Simulation summary

clean Cu(111) surface, inhibitor layer of trimethoxy(propyl)silane (bound by Si(nPr)(OMe)3 → SiC6H15O3* + ½ H2), cell footprint 1.48 nm² by rev-vdW-DF2//r2SCAN+rVV10 (remark: r2SCAN+rVV10 missed its lab check on layers' densities and losses; the full layer is bonded otherwise than a lone molecule; the full layer is unfavourable at 200 °C and 100 Pa; this layer may not form) → reaction energy per added molecule from 1.3 to 2 per nm² 0.21 eV, reaction energy per added molecule from 2 to 2.7 per nm² 1.71 eV
SiOCH model surface of methylated a-SiO2 (2.8 Si-CH3/nm², 1.4 OH/nm²), inhibitor layer of hexafluoroacetylacetone (enol) (bound by Hhfac + OH* → C5HO2F6* + H2O), cell footprint 1.45 nm² by rev-vdW-DF2//r2SCAN+rVV10 (remark: r2SCAN+rVV10 missed its lab check on layers' densities and losses; another form might fill its gaps; one patch of a glass that a learned potential made; the slab may have a lower form; this layer may not form) → reaction energy per added molecule from 0 to 0.7 per nm² 0.21 eV, reaction energy per added molecule from 0.7 to 1.4 per nm² 1.07 eV
clean W(110) surface, inhibitor layer of HCOOH (bound by HCOOH → CHO2* + ½ H2), cell footprint 1.48 nm² by optB88-vdW//r2SCAN+rVV10 (remark: r2SCAN+rVV10 missed its lab check on layers' densities and losses) → reaction energy per added molecule from 0 to 0.7 per nm² -2.10 eV, reaction energy per added molecule from 0.7 to 1.3 per nm² -2.15 eV, reaction energy per added molecule from 1.3 to 2 per nm² -2.03 eV, reaction energy per added molecule from 2 to 2.7 per nm² -2.34 eV, reaction energy per added molecule from 2.7 to 4 per nm² -2.20 eV, reaction energy per added molecule from 4 to 4.7 per nm² -2.31 eV
bare Mo(110) surface, ordered monolayer of the carboxylic acid C19H38O2 (R-COOH → RCOO* + ½ H2, R = octadecyl) by rev-vdW-DF2 (remark: not checked against measurements; a small difference, which magnifies errors; at one density or more, a carboxylate has bent over, and binds through its carbon too) → ΔE per added molecule (3.58 → 4.09 molecules/nm², ΔE < 0 favorable) -2.9 eV, ΔE per added molecule (4.09 → 4.77 molecules/nm², ΔE < 0 favorable) -2.8 eV
a-Al2O3 with a surface OH coverage of 7.2 per nm², inhibitor layer of chlorotrimethylsilane (bound by SiMe3Cl + H* → SiC3H9* + HCl), cell footprint 1.11 nm² by r2SCAN+rVV10 (remark: this method missed its lab check on layers' densities and losses; one patch of a glass that a learned potential made; the slab has a lower form) → reaction energy per added molecule from 0 to 0.9 per nm² -0.38 eV, reaction energy per added molecule from 0.9 to 1.8 per nm² -0.40 eV, reaction energy per added molecule from 1.8 to 2.7 per nm² -0.29 eV, reaction energy per added molecule from 2.7 to 3.6 per nm² 0.43 eV
bare Ru(0001) surface, ordered monolayer of the carboxylic acid C12H24O3 (R-COOH → RCOO* + ½ H2, R = 11-hydroxyundecyl) by BEEF-vdW on rev-vdW-DF2 geometries (remark: not checked against measurements; a small difference, which magnifies errors) → ΔE per added molecule (3.97 → 4.54 molecules/nm², ΔE < 0 favorable) -1.8 eV, ΔE per added molecule (4.54 → 5.29 molecules/nm², ΔE < 0 favorable) -2.6 eV
bare monoclinic HfO2(001), ordered monolayer of the phosphonic acid C4H11O3P (R-PO(OH)2 → RPO3H* + H*, R = butyl, H* on a surface anion) by optB88-vdW on rev-vdW-DF2 geometries (remark: not checked against measurements; a small difference, which magnifies errors; at one density or more, includes a rearrangement of the surface; at one density or more, protons moved, so the layer isn't quite the equation's product) → ΔE per added molecule (2.53 → 3.79 molecules/nm², ΔE < 0 favorable) -3.3 eV
bare Au(111), ordered monolayer of the carboxylic acid C5H10O2 (R-COOH → RCOO* + ½ H2, R = butyl) by optB88-vdW on rev-vdW-DF2 geometries (remark: not checked against measurements; without the herringbone reconstruction; a small difference, which magnifies errors) → ΔE per added molecule (3.92 → 4.58 molecules/nm², ΔE < 0 favorable) -0.1 eV, ΔE per added molecule (4.58 → 5.49 molecules/nm², ΔE < 0 favorable) -0.5 eV
clean Cu2O(111), ordered monolayer of the thiol C12H26S (R-SH → RS* + H*, R = dodecyl, H* on a surface anion) by BEEF-vdW on rev-vdW-DF2 geometries (remark: not checked against measurements; a non-stoichiometric surface may be more stable; a small difference, which magnifies errors; at one density or more, the molecules pull a cation off the surface, and may etch it; at one density or more, includes a rearrangement of the surface) → ΔE per added molecule (3.23 → 4.84 molecules/nm², ΔE < 0 favorable) -1.8 eV
(-111) face of bare monoclinic ZrO2, ordered monolayer of the sulfonic acid C12H26O3S (R-SO3H → RSO3* + H*, R = dodecyl, H* on a surface anion) by optB88-vdW on rev-vdW-DF2 geometries (remark: not checked against measurements; a small difference, which magnifies errors) → ΔE per added molecule (2.25 → 4.51 molecules/nm², ΔE < 0 favorable) -2.9 eV
TiO2 (anatase, (101) surface, no adsorbates), ordered monolayer of the phosphonic acid C2H7O3P (R-PO(OH)2 → RPO3H* + H*, R = ethyl, H* on a surface anion) by BEEF-vdW on rev-vdW-DF2 geometries (remark: not checked against measurements; a small difference, which magnifies errors; at one density or more, protons moved, so the layer isn't quite the equation's product) → ΔE per added molecule (3.45 → 5.17 molecules/nm², ΔE < 0 favorable) -0.4 eV
TiN(111), with a full layer of O in the places of the next N, and H on one O in three, inhibitor layer of butylphosphonic acid (bound by BuPO3H2 → BuPO3H2*), 1.62 nm² cell by RPBE//r2SCAN+rVV10 (remark: r2SCAN+rVV10 missed its lab check on layers' densities and losses) → reaction energy per added molecule from 0 to 0.6 per nm² -0.20 eV, reaction energy per added molecule from 0.6 to 1.2 per nm² -0.61 eV, reaction energy per added molecule from 1.2 to 1.8 per nm² 0.30 eV, reaction energy per added molecule from 1.8 to 2.5 per nm² -1.50 eV, reaction energy per added molecule from 2.5 to 3.1 per nm² -0.25 eV, reaction energy per added molecule from 3.1 to 3.7 per nm² -0.60 eV